DFT results

crystal  symmetry  system  method  remark  result
h-BN  -  pair made of carbon incorporated on the nitrogen sublattice and silicon incorporated on the boron sublattice, at the measured lattice, charge +1, spin 1/2, about Cs symmetry, nucleus: N with 3 B at 1.43 to 1.46 Å, 2.47 Å from the atom with the most spin, mean of 2 alike  r²SCAN on HSE06 geometries  in a test radical the isotropic part was over 25% off the all-electron value  ¹⁴N isotropic hyperfine coupling constant 3.89 MHz; ¹⁴N anisotropic hyperfine constant b (A∥ = a + 2b) 2.09 MHz
wurtzite AlN  P6₃mc  palladium incorporated on the aluminum sublattice, charge +1, spin 1, about C3v symmetry, nucleus: N with 3 Al at 1.88 to 1.91 Å and 1 Pd at 2.04 Å, 2.04 Å from the atom with the most spin, mean of 3 alike  HSE  -  ¹⁴N isotropic hyperfine coupling constant 9.42 MHz; ¹⁴N anisotropic hyperfine constant b (A∥ = a + 2b) 6.88 MHz; ¹⁴N nuclear quadrupole coupling constant 3.30 MHz; EFG asymmetry parameter η 0.02; Voronoi spin population of the atom 0.338 electrons; integrated s spin density inside the atomic PAW sphere 0.011 electrons
α-GaN  -  pair made of iron incorporated on the gallium sublattice and sulfur incorporated on the nitrogen sublattice, charge +1, spin 5/2, about C3v symmetry, nucleus: N with 1 Fe at 1.93 Å and 3 Ga at 1.94 to 1.96 Å, 1.93 Å from the atom with the most spin, mean of 3 alike  DD-PBE0 on HSE06 geometries  -  ¹⁴N isotropic hyperfine coupling constant 3.84 MHz; ¹⁴N anisotropic hyperfine constant b (A∥ = a + 2b) 0.90 MHz; ¹⁴N nuclear quadrupole coupling constant -1.04 MHz; Voronoi spin population of the atom 0.192 electrons